{"compound": "cubic Ra8Hg4Sn3Bi", "space_group": "Pm-3m", "method": "DFT-r2SCAN", "net magnetic moment μ [μB per atom]": 0.00}
{"compound": "orthorhombic Tb5P2S3", "space_group": "Immm", "method": "DFT-r2SCAN", "optical transmission window width above the lowest-energy plasmon [eV]": 0.04, "hyperbolic window width ΔE [eV]": 0.00, "chroma": 28, "lightness L*": 41, "CIELAB a*": 25, "b* value": -13}
{"compound": "orthorhombic CsBaP", "space_group": "Pbcn", "method": "DFT-r2SCAN", "electronic contribution to the dielectric constant from r2SCAN": 6.48}
{"compound": "monoclinic Cs3Al3OSe4S", "space_group": "P21/c", "method": "DD-r2SCANH with spin-orbit coupling", "DD-r²SCANH Eg(min. direct) − Eg(fundamental) [eV]": 0.05}
{"compound": "tetragonal BaCu2O2", "space_group": "I41/amd", "system": "temperature: 900, bands: hse06, carriers: electrons, doping: 19", "method": "AMSET without the carriers' screening of phonons (r2SCAN's bands fitted to HSE06's, with spin-orbit coupling)", "Seebeck coefficient calculated with AMSET at 900 K and an electron concentration of 10¹⁹ cm⁻³ [μV/K]": -335, "peak n-type thermoelectric power factor S²σ at 900 K from AMSET [μW/(cm K²)]": 3.1, "n-type PF_max at 900 K (AMSET, best axis) [μW/(cm K²)]": 3.9, "AMSET peak σS² along the most favourable axis divided by σS² along the least favourable axis at equal n-type doping and 900 K": 2.5, "peak n-type ZT at 900 K with an assumed lattice thermal conductivity": 0.22}
{"compound": "RbNaMo2O4", "space_group": "P2/m", "method": "r2SCAN+U", "remark": "without scattering by spins", "lattice thermal conductivity along the a axis at 300 K from the Boltzmann transport equation with r2SCAN+U [W/(m·K)]": 3.79, "lattice thermal conductivity along the b axis at 300 K (BTE, r2SCAN+U) [W/(m·K)]": 3.85, "c-axis lattice thermal conductivity at 300 K from the Boltzmann transport equation with r2SCAN+U [W/(m·K)]": 1.85, "r2SCAN+U Boltzmann-transport lattice thermal conductivity κl along the highest-κ direction at 300 K [W/(m·K)]": 3.85, "directionally averaged isotopically pure lattice thermal conductivity κ_lat at 300 K from the Boltzmann transport equation with r²SCAN+U [W/(m·K)]": 3.18}
{"compound": "BiGaGe2Te6", "space_group": "R3", "method": "DFT-HSE06", "calculated energy gap [eV]": 1.07}
{"compound": "cubic Sr12Nd4O15", "space_group": "Im-3m", "method": "DFT-r2SCAN", "remark": "4f levels left out", "calculated energy gap [eV]": 0.00}